Calculated properties

With r2SCAN, we obtain for SrMgZn2Ga [Imm2] an imaginary part of the interband dielectric function at 3 eV of 9.7 and an imaginary part of the interband dielectric function at 5 eV of 3.6. With r2SCAN, we obtain for Y3CrGa3Ge2 [P-62m] a ρ × λ (worst axis) of 43.1 ×10⁻¹⁶ Ω m².